DFT results

Within PBE, La2O2(TeO3) (Cc, No. 9) is found to have a ρ of 5.98 g cm⁻³, a ΔE vs. competing phases of 31 meV atom⁻¹ and a cohesive energy of 5.88 eV atom⁻¹. intermetallic ZrPb3 (Pm-3m, No. 221) was studied in PBE, where its ρ equals 10.72 g cm⁻³, its ΔE vs. competing phases equals 257 meV atom⁻¹, its cohesive energy equals 3.62 eV atom⁻¹ and its density of states at the Fermi level equals 1.05 per eV per atom. Within r2SCAN, intermetallic SrCaSn (P-62m, No. 189) is found to have a ρ of 3.88 g cm⁻³, a ΔE vs. competing phases of 31 meV atom⁻¹ and a cohesive energy of 3.16 eV atom⁻¹. Within PBE, Mn(N3)2 (P-3m1, No. 164) is found to have a ρ of 2.21 g cm⁻³, a ΔE vs. competing phases of 580 meV atom⁻¹ and a cohesive energy of 4.59 eV atom⁻¹. Ba2ZnO2Br2 (I4/mmm, No. 139) was studied in r2SCAN, where its ρ equals 5.68 g cm⁻³, its ΔE vs. competing phases equals 61 meV atom⁻¹ and its cohesive energy equals 4.34 eV atom⁻¹. LiNbF6 (C2/m) was studied in r2SCAN, where its ρ equals 3.16 g cm⁻³, its ΔE vs. competing phases equals -82 meV atom⁻¹ and its cohesive energy equals 5.04 eV atom⁻¹. SrLaCoO4 (strontium lanthanum cobalt oxide) (C2/m, No. 12) was studied in r²SCAN+U, where its ρ equals 6.36 g cm⁻³ and its ΔE vs. competing phases equals -18 meV atom⁻¹. Zr2TaC2H2 (R-3m) was studied in PBE, where its ρ equals 8.58 g cm⁻³, its ΔE vs. competing phases equals -57 meV atom⁻¹, its cohesive energy equals 6.57 eV atom⁻¹ and its density of states at the Fermi level equals 0.26 per eV per atom. Within r2SCAN, LiBS2 (Pna21) is found to have a ρ of 2.28 g cm⁻³, a ΔE vs. competing phases of 21 meV atom⁻¹ and a cohesive energy of 4.32 eV atom⁻¹. Within r2SCAN, Ag2PdF6 (silver palladium fluoride) (P-31m, No. 162) is found to have a ρ of 5.68 g cm⁻³ and a cohesive energy of 3.12 eV atom⁻¹. TlRhF3 (thallium rhodium fluoride) (Pm-3m, No. 221) was studied in r2SCAN, where its ρ equals 7.89 g cm⁻³, its cohesive energy equals 3.66 eV atom⁻¹ and its density of states at the Fermi level equals 0.14 per eV per atom. RbCuF4 (I4/mcm) (no spin) was studied in r2SCAN, where its ρ equals 3.64 g cm⁻³ and its cohesive energy equals 3.50 eV atom⁻¹. Within r2SCAN, Yb2InSi2 (ytterbium indium silicide) (P4/mbm, No. 127) is found to have a ρ of 7.97 g cm⁻³, a cohesive energy of 3.80 eV atom⁻¹ and a density of states at the Fermi level of 0.85 per eV per atom. Within PBE, NaMnTiCl7 (sodium manganese titanium chloride) (R3, No. 146) is found to have a ρ of 1.68 g cm⁻³, a ΔE vs. competing phases of 77 meV atom⁻¹ and a cohesive energy of 3.49 eV atom⁻¹. Within PBEsol, AcBC2N2 (P-1, No. 2) is found to have a ρ of 5.41 g cm⁻³. CuFeSe2 (P-42m) was studied in r2SCAN, where its ρ equals 5.37 g cm⁻³ and its cohesive energy equals 3.79 eV atom⁻¹. Experiment gives CuFeSe2 (eskebornite, Pm-3m) a density of 5.35 g/cm³ (directly measured). Within r²SCAN+D3, Na2(OH)2·H2O (Cm, No. 8) is found to have a ρ of 2.13 g cm⁻³. PaPo2 (P4/nmm, No. 129) was studied in r²SCAN+rVV10, where its ρ equals 10.85 g cm⁻³, its cohesive energy equals 4.44 eV atom⁻¹ and its density of states at the Fermi level equals 1.085 per eV per atom. Within r2SCAN, B9C2N9 (P3m1, No. 156) is found to have a ρ of 3.50 g cm⁻³, a ΔE vs. competing phases of 112 meV atom⁻¹ and a cohesive energy of 6.83 eV atom⁻¹. black phosphorus (P) (Cmce, No. 64) was studied in PBE, where its ρ equals 2.41 g cm⁻³, its ΔE vs. competing phases equals 36 meV atom⁻¹ and its cohesive energy equals 3.48 eV atom⁻¹. Experimentally, P (Cmce) has a density of 2.69 g/cm³ (orthorhombic black) and a cohesive energy of 3.43 eV per atom (black phosphorus). Ag2Cu7O8 (silver copper oxide) (Cmm2, No. 35) was studied in r2SCAN, where its ρ equals 6.75 g cm⁻³, its ΔE vs. competing phases equals 50 meV atom⁻¹ and its cohesive energy equals 3.89 eV atom⁻¹. Li10Hg2S7 (lithium mercury sulfide) (Fmm2, No. 42) was studied in LDA, where its ρ equals 3.66 g cm⁻³. Within r²SCAN+U, BaGd2CoO5 (Immm) is found to have a ρ of 7.64 g cm⁻³. Within r²SCAN+U, Ag2MnO3 (silver manganese oxide) (R-3m, No. 166) is found to have a ρ of 6.38 g cm⁻³, a ΔE vs. competing phases of 162 meV atom⁻¹ and a density of states at the Fermi level of 0.14 per eV per atom. Within r2SCAN, Ru2WSi (ruthenium tungsten silicide) (Fm-3m, No. 225) (no spin) is found to have a ρ of 12.45 g cm⁻³, a cohesive energy of 6.32 eV atom⁻¹ and a density of states at the Fermi level of 2.202 per eV per atom. intermetallic Fe4Co2IrPd (P4/mmm, No. 123) was studied in r2SCAN, where its ρ equals 10.45 g cm⁻³, its cohesive energy equals 5.03 eV atom⁻¹ and its density of states at the Fermi level equals 0.867 per eV per atom. BaLa2MnS5 (I4/mcm) was studied in r2SCAN, where its ρ equals 4.71 g cm⁻³, its ΔE vs. competing phases equals -16 meV atom⁻¹ and its cohesive energy equals 5.32 eV atom⁻¹. Within PBE, ScWC2 (scandium tungsten carbide) (I4_1/amd, No. 141) is found to have a ρ of 9.53 g cm⁻³, a ΔE vs. competing phases of 32 meV atom⁻¹, a cohesive energy of 7.42 eV atom⁻¹ and a density of states at the Fermi level of 0.24 per eV per atom. Within r²SCAN+rVV10, Cs2NiSnCl6 (cesium nickel tin chloride) (Fm-3m, No. 225) is found to have a ρ of 3.94 g cm⁻³ and a cohesive energy of 3.46 eV atom⁻¹. Cs2K7Br9 (cesium potassium bromide) (Amm2, No. 38) was studied in r²SCAN+rVV10, where its ρ equals 2.82 g cm⁻³, its ΔE vs. competing phases equals 83 meV atom⁻¹ and its cohesive energy equals 3.10 eV atom⁻¹. CaGeOsO5 (C2/c, No. 15) was studied in r2SCAN, where its ρ equals 6.45 g cm⁻³, its ΔE vs. competing phases equals 40 meV atom⁻¹ and its cohesive energy equals 5.48 eV atom⁻¹. Within r²SCAN+rVV10, SnCl2 (Pmn21) is found to have a ρ of 3.68 g cm⁻³ and a cohesive energy of 3.21 eV atom⁻¹. As measured, SnCl2 (Pnma) has a cohesive energy of 870.6 kJ/mol (atomisation enthalpy at 298 K). As measured, SnCl2 (orthorhombic, Pnma) has a density of 3.9 g/cm³.